Simulation summary

When the (120) CoGa3Nb6 surface [Amm2] is calculated with r²SCAN, the E_vac − E_F is 4.23 eV.